DFT results

| formula | system | theory | remark | mean length of the stretching bonds [Å] |
|---|---|---|---|---|
| α-cristobalite SiO₂(101) surface with 4.9 single silanol groups per nm² | band of the O-H stretch of OH bonded to Si and Y (one mode per cell) at the reacting site before the step Y-O-H* + HfCl4 → Y-O-HfCl3* + HCl (earlier: YCp3 binds at O-H and loses Cp as CpH, then H2O replaces the grafted group's Cp with OH, releasing CpH (twice)), 1.6 nm² cell | rev-vdW-DF2 | one OH had gained or lost an atom beforehand, which the equation doesn't show | 0.971 |